Sc<sub>4</sub>InN<sub>2</sub>S (P-6m2); r²SCAN; states at the Fermi level per eV per atom of its element (Sc 3d) 0.76; states at the Fermi level per eV per atom of its element (In 5s) 0.037; states at the Fermi level per eV per atom of its element (In 5p) 0.30; states at the Fermi level per eV per atom of its element (N 2p) 0.035; states at the Fermi level per eV per atom of its element (S 3p) 0.050